r²SCAN+rVV10 predicts that an α-In₂Se₃-type AlInTe₃ monolayer ordered Te-Al-Te-In-Te upward (uniform switching at fixed lattice from fourfold-below, sixfold-above, s = path length summed over all atoms, polar form having its fourfold metal below) (remark: not checked against measurements) has an energy relative to the starting structure at path length s = 0.36 Å of 5.3 meV per 5-atom cell, an energy relative to the starting structure at path length s = 0.82 Å of 23.8 meV per 5-atom cell, an energy relative to the starting structure at path length s = 1.31 Å of 55.2 meV per 5-atom cell, an energy relative to the starting structure at path length s = 1.71 Å of 86.6 meV per 5-atom cell, an energy relative to the starting structure at path length s = 2.19 Å of 121.8 meV per 5-atom cell and an energy relative to the starting structure at path length s = 2.62 Å of 145.7 meV per 5-atom cell.